Computed values

Formula  Symmetry  Functional  Spin-splitting energy ΔE (VB) [meV]  Spin-splitting coefficient αVB [eV Å]  Magnitude of the conduction-band spin splitting [meV]  SOC-induced spin-splitting parameter α (conduction band) [eV Å]
Ba2CeBe2P4  C2/m  r²SCAN+SOC  0.00  0.00  0.00  0.00